Computed values

| Formula | Space group | System | Functional | Theoretical E$_{g}$^dir [eV] | experiment |
|---|---|---|---|---|---|
| calomel (mercury monochloride) | - | - | BEEF-vdW | 3.14 | - |
| monoclinic tin niobate | C2/c | - | HSE06, corrected for spin-orbit coupling | 2.77 | - |
| Na2Be4(B2O5)(BO3)2 | P1 | - | DFT-r2SCAN | 5.65 | - |
| hexagonal La2O3 | P-3m1 | - | vdW-DF3-opt2 | 3.87 | La2O3 (C-form, Ia-3): optical gap 5.6 eV (film, onset of strong absorption, UV absorption edge) |
| olivine-type cadmium orthogermanate | Pnma | at the r2SCAN geometry | QSGW | 4.71 | - |
| triclinic niobium(V) bromide | P$\bar{1}$ | structure from r2SCAN with the rVV10 vdW correction | r2SCANh | 2.45 | - |
| monoclinic bismuth sesquioxide | - | - | AM05 | 2.52 | Bi2O3 (β, tetragonal, P-421c): band gap 2.58 eV |
| monoclinic potassium triborate | P2$_{1}$/c | - | rVV10 | 4.93 | - |